We ran r2SCAN-L on AuAg2Sr (I4/mmm) and found that its density is 9.14 g/cm³ and its states at Fermi level is 0.37 per eV per atom.